Simulation summary

crystal  symmetry  system  functional  remark  result
HCO adsorbate on Rh(211) predosed with 1.7 hfac per square nanometre  -  1.78 nm² cell, hfac: hexafluoroacetylacetonate  RPBE//rev-vdW-DF2  the same calculation in rev-vdW-DF2 missed its lab check on clean surfaces; the layer has a lower arrangement that the search missed; the search may have missed a lower arrangement of the layer; the clean surface's cell may differ in width  ΔΔE_ads vs. clean surface (positive = weaker binding) -0.38 eV
N,Cl-codoped polar orthorhombic ZrO₂ (Pca2_1) with N on 3.12% and Cl on 3.12% of the anion sites  -  Zr₃₂O₆₀N₂Cl₂ cell at zero stress, coherent polarization reversal along the Pbcm pathway, O ions moving across the cation planes  HSE06 on r2SCAN+rVV10 geometries  not checked against measurements  switching barrier Eb 136.2 meV per formula unit
α-quartz SiO2(0001) with 9.7 geminal silanols per nm²  -  band of the Si-O stretch of OH bonded to Si (the lower in wavenumber of 2 such; one mode per cell), 1.4 nm² cell  rev-vdW-DF2  not checked against measurements; less sure, as it couples to atoms that were held  infrared intensity I⊥ (per cell, field perpendicular to the surface plane) 410 km/mol
a-InGaO (In:Ga = 2:1)  -  In atom (bonded to 5 O; 2.90 Å from the defect) at an O vacancy (charge +2; the missing O was bonded to 1 In and 2 Ga; nearest metals Ga at 2.6 Å, In at 2.7 Å, In at 2.9 Å, Ga at 2.9 Å and Ga at 3.5 Å)  r²SCAN  such values missed their lab check, which had only other elements; a learned potential made the glass; includes a lasting rearrangement of the glass; the sign means little, as η is near 1  C_Q (e²qQ/h) of ¹¹⁵In 225 MHz; asymmetry parameter of the nuclear quadrupole interaction 0.91
reaction Al(CH3CH(CH2)CH3)3* → Al(CH3CH(CH2)CH3)2* + CH3CH(CH2)CH3* on Al-terminated RuAl(100) precovered with 6.2 CO per nm²  -  surface cell area 1.61 nm²  optB88-vdW//rev-vdW-DF2  the same calculation in rev-vdW-DF2 missed its lab check on clean surfaces' barriers; the barrier may be far too high, as the path may not begin at the reactant's lowest pose; the layer rearranges into a higher form than its reference, and a lower one may exist; any barrier to entering the layer is left out; only an estimate, as no saddle converged  apparent activation barrier, referenced to the gas-phase reactant -0.57 eV
GaMe3 adsorbed on AlN(10-10), with one F on each top Al and one H on each top N  -  non-dissociative adsorption, θ = 1.08 nm⁻²  r2SCAN+rVV10  -  shortest adsorbate–surface Ga–F distance 2.36 Å; largest-magnitude change in Ga-C bond length on adsorption (signed) 0.014 Å
nickel  Fm3̄m, No. 225  B step edge (close-packed, triangular microfacet) on the (111) face, obtained from the unreconstructed stepped (775) surface with single-layer steps and 13.4 Å terraces  r2SCAN+rVV10 on rescaled PBEsol geometries  this method missed its lab check  step energy per repeat unit along the edge 417 meV; formation energy per unit length of step edge 169.9 meV/Å
otherwise clean Si(001)-2×1, with its top layer of Ge  -  reaction CH2* → CH* + H* (decomposition of an adsorbed fragment; the group's H moves to a surface Ge atom that is three or more bonds from its site) bridging neighbouring atoms of two dimers in one row (Ge and Ge), 2.36 nm² cell  transition-state theory on rev-vdW-DF2//r2SCAN+rVV10  r2SCAN+rVV10 missed its lab check on barriers; a state with two lone dangling bonds may have a lower, spin-polarized form; the surface rearranged as it relaxed  log₁₀ k at 400 °C (barrier crossing, k in s⁻¹) -3.2; log₁₀ k at 600 °C (barrier crossing, k in s⁻¹) 0.6; log₁₀ k at 800 °C (barrier crossing, k in s⁻¹) 3.1; log₁₀ k at 1000 °C (barrier crossing, k in s⁻¹) 4.7